silver indium gallium selenide Ag2InGaSe4 (I-4, tetragonal)
functional: the Wannier-Mott model (on r2SCAN's masses and permittivity)
remark: by the Wannier-Mott model
theoretical exciton binding energy included in the optical gap: 0.01 eV

Na3Ba3GaAs4 (P63mc)
functional: the Wannier-Mott model (on r2SCAN's masses and permittivity)
remark: by the Wannier-Mott model
theoretical exciton binding energy included in the optical gap: 0.03 eV

MgInGaSe4 (I-4)
functional: the Wannier-Mott model (on r2SCAN's masses and permittivity)
remark: by the Wannier-Mott model
theoretical exciton binding energy included in the optical gap: 0.05 eV

Zn2NI (Pnma)
functional: the Wannier-Mott model (on r2SCAN's masses and permittivity)
remark: by the Wannier-Mott model
theoretical exciton binding energy included in the optical gap: 0.06 eV

BeInAl2SiN5 (P2_1, monoclinic)
functional: the Wannier-Mott model (on r2SCAN's masses and permittivity)
remark: by the Wannier-Mott model
theoretical exciton binding energy included in the optical gap: 0.16 eV

cadmium gallium aluminum sulfide CdGaAlS4 (I-4, tetragonal)
functional: the Wannier-Mott model (on r2SCAN's masses and permittivity)
remark: by the Wannier-Mott model
theoretical exciton binding energy included in the optical gap: 0.10 eV